Calculated properties

gaseous MoO(OSi(OH)(OSiH3)2)(OH)Br2 / ωB97X-D3(BJ) / dipole moment 2.87 D
free pair of neutral lithium and platinum atoms, lowest electronic state found, positive if the Pt end is positive / scalar-relativistic r²SCAN / dipole moment (0.4 Å apart) -0.90 D / dipole moment (0.45 Å apart) -0.82 D / dipole moment (0.5 Å apart) -0.75 D / dipole moment (0.6 Å apart) -0.75 D / dipole moment (0.7 Å apart) -0.99 D / dipole moment (0.8 Å apart) -1.50 D